DFT results

Crystal; Space group; System; Method; Remark; Result
amorphous gallium zinc oxide with an atomic Ga:Zn ratio of 2:1; -; O atom (bonded to 3 Ga at 1.83 to 2.04 Å), non-defective cell, melt-quench realization 1; LAK on r2SCAN geometries; "such values missed their lab check; a learned potential made the glass"; ¹⁷O quadrupole coupling C_Q (eQV_zz/h) 5.19 MHz
decomposition of adsorbed CH₃C(C)CHC(C)CH₂ to adsorbed CH₃C(C)CH and adsorbed CH₂CC on the Ru(101̄5) surface; -; -; r2SCAN+rVV10//rev-vdW-DF2; the same calculation in rev-vdW-DF2 missed its lab check; transition-state energy relative to the adsorbed reactant 1.31 eV
monoclinic InGaZnO4; #10; Tc-for-Ga substitution, ordered-cation model, N↑ − N↓ equivalent to 3 μB at q = +1 and 4 μB at q = 0; HSE; such barriers missed their lab check, and real ones can be far lower; "classical barrier for electron capture at charge state +1 (configuration-coordinate diagram) 0.20 eV; ΔEb for hole capture, q = 0 (classical, from potential energy curves along the configuration coordinate) 0.42 eV"
dissociation of adsorbed WO into adsorbed W and O on Si-terminated tetragonal WSi₂(112); -; -; harmonic transition-state theory on optB88-vdW//rev-vdW-DF2; "the same calculation in rev-vdW-DF2 missed its lab check on barriers; the surface itself rearranges; the saddle has no imaginary mode on a rigid slab; a much lower path may exist"; log10 of the reverse reaction rate per site in s⁻¹ at unit coverages and 300 °C 6.8
gaseous Ag(N2); -; name: (dinitrogen)silver; ωB97X-D3(BJ); -; "Hirshfeld charge on Ag 0.00 e; Hirshfeld charge on the dinitrogen ligand 0.00 e; Hirshfeld ρs(Ag) 0.97; Hirshfeld spin population on the dinitrogen ligand 0.03"
an isolated pair of neutral Li and Cu atoms; -; lowest electronic state found, the interaction energy over the bare nuclei's repulsion; scalar-relativistic r2SCAN; not checked against measurements; "screening function χ at an internuclear separation of 0.3 Å 0.174; screening function χ at an internuclear separation of 0.35 Å 0.138; screening function χ at an internuclear separation of 0.4 Å 0.111; screening function χ at an internuclear separation of 0.45 Å 0.0914; screening function χ at an internuclear separation of 0.5 Å 0.0759; screening function χ at an internuclear separation of 0.6 Å 0.0525"
the reaction Mo(NH3)F3* → Mo(NH2)F3* + H* on Mo/N-terminated β-Mo2N(001); -; -; RPBE//rev-vdW-DF2; -; transition-state energy relative to the adsorbed reactant 0.89 eV
H/GaN(0001) (adsorbed H outside the reacting site, 1 Sc atom in the nearest like top-layer site not bonded to it); -; "reaction NH3(g) + CH3* → NH2* + CH4(g) (exchange with a surface group; the molecule's H atom bonds to the surface group's C atom, and the rest of the molecule stays on the surface) at a surface Ga atom, H adatoms at 0.75 per surface atom, one of them on an adjacent Ga, 1.05 nm² cell"; HSE06-D3(BJ)//r2SCAN+rVV10; "not checked against measurements; includes a rearrangement after desorption; the surface rearranged as it relaxed"; E_des of the gaseous product -0.09 eV
pyridine adsorbed on amorphous Si3N4 with 4.3 NH2 and 4.3 NH per nm²; -; coverage 0.86 per nm², intact; r2SCAN+rVV10; "not checked against measurements; one small patch, and a learned potential made the glass; the surface is metastable, as it has a lower form"; adsorption energy, negative when adsorption is favourable -0.73 eV
the gas-phase reaction [Ta(NMe2)5]2 → 2 Ta(NMe2)5; -; -; ωB97M(2)//PBE0-D3(BJ); "not checked against measurements; the dimer is a loose pair"; reaction enthalpy for dissociation at 298 K 26.5 kJ/mol
HfSi; Pnma; jump of one host Hf atom into a neighboring Hf vacancy, 3.33 Å jump with fractional vector -0.35, 0.5, 0.25; PBEsol + a wind-force scattering model; "the same calculation in r2SCAN missed its lab check; its sign is often wrong in transition metals"; wind effective valence times resistivity, K, with the current parallel to the atomic jump (negative sign for a wind force along the electron flow) -67 micro-ohm cm
atomic P on the Si-terminated MnP-type RhSi(011) surface; -; axes b < a < c, 1.3 P atoms/nm², most stable site; BEEF-vdW on rescaled rev-vdW-DF2 geometries; the same calculation in rev-vdW-DF2 missed its lab check on pure metals; P adsorbate formation energy relative to PH₃(g) less 3/2 H₂(g) (negative means exothermic) -0.84 eV
TiN(100) (clean surface); -; "bis(cyclopentadienyl)ruthenium adsorbed on a full inhibitor layer of butylphosphonic acid (bound by BuPO3H2 → PC4H10O3* + ½ H2; 5.6 per nm²), less one molecule per cell,, surface cell area 1.78 nm², p = 10 Pa"; transition-state theory on rev-vdW-DF2//r2SCAN+rVV10; "not checked against measurements; with estimated vibrations"; base-10 logarithm of the equilibrium fractional coverage of the intact adsorbate at 250 °C, without reactions -8.0
bare Ge(100), with buckled dimers (p(2×2)); -; "C atom (in C2H6N; bonded to 3 H and N; one of 2 alike) of the adsorbed product of the step SiMe3(NMe2) → SiMe3* + NMe2*, coverage 0.78 per nm²"; HSE06 ΔSCF on r2SCAN+rVV10 geometries; "its lab check passed, but had no case like this; the product may have lower forms"; C 1s binding energy (referenced to the vacuum level of the adsorbate-free surface, calibrated to one measured line) 289.79 eV
reaction cyclo[CH2CH2CH2CH2CHCH]* → cyclo[CH2CH2CH2CHCHCH]* + H* on Al-terminated γ-TiAl(110); -; -; r2SCAN+rVV10//rev-vdW-DF2; "not checked against measurements; the slab's lower magnetic state isn't used"; reaction energy at infinite separation of the adsorbed species -0.16 eV
Nb–Rh pair (neutral atoms, isolated); -; lowest electronic state found, positive when Rh carries the partial positive charge; scalar-relativistic r2SCAN; -; "μ(R = 0.7 Å) -2.07 D; μ(R = 0.8 Å) -3.13 D; μ(R = 0.9 Å) -3.32 D; μ(R = 1 Å) -3.36 D; μ(R = 1.1 Å) -3.08 D; μ(R = 1.2 Å) -1.09 D"
W in place of one Al atom 4.0 Å below the Al-terminated Al3Ti(110) surface; -; -; rev-vdW-DF2; -; "Δz of W from the topmost clean-surface atoms (positive outward) -3.95 Å; off-site displacement of W 0.02 Å; shortest d(W–Ti) 2.71 Å; shortest d(W–Al) 2.83 Å; atoms-in-molecules (AIM) charge of tungsten -1.51 e; Δr_max (host atoms) 0.07 Å"
initially bare bixbyite In2O3(111), after replacing 3.4 O per nm² by 2 F each; -; 1.78 nm² cell; r2SCAN+rVV10; a rebuilt layer, which a real surface needn't reach; "mean net atomic charge (Bader) before modification, surface In that gains 1 added F neighbors 1.93 e; mean Bader charge of surface In bonded to 1 added F, after modification 1.97 e; starting mean length of the surviving In–O back bonds at surface In to which 1 added F will be bonded 2.188 Å; mean In–O back-bond length after modification, intact back bonds of surface In bonded to 1 added F 2.168 Å"
F⁻-induced scission of the Y–O bond of Y(OH)₂(H₂O)-OSi(OH)₃ (a model cluster for Y silicate) in water; -; pathway with the entering group first bound to the metal, at 1 M etchant with 3 more explicit waters; ωB97M-V/SMD//B3LYP-D4; "this method missed its lab check; rough, as its top isn't a saddle; the metal has fewer neighbors than in many solids, so may react far more easily than its film; the metal may hold too few waters; ωB97M-V's barriers on metals are below measured ones; forms with a further bridge, which can be much lower, were left out"; "Gibbs free energy barrier at 25 °C (largest rise from the reactants or any preceding minimum) 41.4 kJ/mol; common logarithm of the transition-state theory (TST) rate per bond per second in 1 molar etchant at 25 °C 5.5"
monoclinic HfO₂; P2₁/c; Hg_Hf, total spin moment of 1 μB in the -1 charge state and 0 μB in the -2 charge state; r²SCAN; such energies were too low in their lab check; "vertical photoluminescence energy for electron capture at charge -1 2.85 eV; vertical defect-to-conduction-band transition energy, initial charge -2 4.30 eV"
Si–O bond-breaking reaction of Si(OH)₂F-OSiH₃ (SiO₂ cluster model) in water with NH₂OH as the O-nucleophile; -; 3 additional explicit H₂O, etchant at 1 mol L⁻¹, associative reaction path; LC-ωPBE-D3(BJ)/SMD//B3LYP-D4; this method missed its lab check; G(product complex) − G(separated reactants) at 25 °C 17.8 kJ/mol
amorphous SiO₂ with 4.1 OH/nm²; -; "reaction O-[C3H9Si]* + MoO2Cl2 → O-MoOCl2(O[C3H9Si])* at a full inhibitor layer of (diethylamino)trimethylsilane (bound by SiMe3(NEt2) + H* → SiC3H9* + C4H11N; 2.8 per nm²), lateral cell area: 1.45 nm²"; r2SCAN+rVV10; "one patch of a glass that a learned potential made; the slab has a lower form"; "Bader net atomic charge of the reacting Si at the saddle point 3.00 e; Bader net atomic charge of the reacting Mo at the saddle point 2.57 e"
the reaction SiCl2F* → SiCl2* + F* on Si-terminated IrSi(011) (axes b < a < c); -; -; rev-vdW-DF2; -; "F-Si separation at the saddle point for the dissociating bond 1.92 Å; imaginary frequency of the transition state (magnitude, rigid slab) 34 cm^-1; net QTAIM charge on the adsorbate in the transition state -0.12 e; ZPE correction to the forward barrier -0.02 eV"
Si in place of one Al atom in the top plane of the Al/Ru-terminated RuAl(110) surface; -; -; rev-vdW-DF2; -; "Δz of Si from the topmost clean-surface atoms (positive outward) -0.14 Å; off-site displacement of Si 0.14 Å; shortest d(Si–Ru) 2.47 Å; shortest d(Si–Al) 2.92 Å; atoms-in-molecules (AIM) charge of silicon 0.44 e; Δr_max (host atoms) 0.09 Å"